[r2SCAN+rVV10] Ba4P2O (space group Cmce), (100) surface: γ_surf = 0.61 J/m2
[RPBE] Ti2Si (space group I4/mcm): ΔE_H (RPBE) = -0.952 eV
[r2SCAN+U] Mn2O4B (space group P2_1/c): relative volume change on filling with lithium = 25.2 %, average open-circuit voltage (OCV) for Li insertion = 1.77 V, energy of the Li-filled structure relative to competing phases = 82 meV/atom, lithium uptake in atoms per formula unit = 1, avg. E_bind per interstitial Li atom = 1.77 eV
[LDA] Ti6Ge5 (space group Ibam): net magnetic moment μ = 0.00 μ_B/atom
[PBEsol] Cu2Pd3Ba (space group P6/mmm), neutral Ba vacancy: vacancy-induced Δμ_tot = 0.00 μB
[r2SCAN+rVV10] Sc4Bi2O (space group I4/mmm): computed Eg = 0.00 eV
[r2SCAN+rVV10] Pm2BaF8 (space group C2/m): modulus of rigidity (G) = 30.5 GPa, elastic modulus = 81.6 GPa
[r2SCAN] Ni2Yb4C5 (space group Pmm2) (remark: the magnetic order is undecided): maximum atomic magnetic moment μ_max = 0.57 μB, volume magnetization μ0M = 0.09 T, abs(P(EF)) = 45 %, energy gain of the FM state over the most stable alternative spin configuration = -14 meV per magnetic atom